Crystal & System & Theory & Remark & Core-level W 4f7/2 binding energy (from the Fermi level, calibrated to one measured line) [eV] & Core-level W 4f7/2 binding-energy shift (relative to the substrate's own line) [eV] & Initial-state part of the W 4f7/2 shift (relative to the substrate's own line) [eV] & Final-state (screening) part of the W 4f7/2 shift (relative to the substrate's own line) [eV] \\
\hline
bare W(110) slab & surface W atom (bonded to H and 10 W, and to S of the adsorbate; 0.1 Å above the adsorbate-free surface's top heavy atom) beside the adsorbed product of the step EtSH → SEt* + H* (EtSH dissociates at a bond to H), at a coverage of 0.88/nm² & r2SCAN ΔSCF on r2SCAN+rVV10 geometries & its lab check passed, but had no case like this; the product may have lower forms & 31.30 & -0.09 & 0.08 & -0.17 \\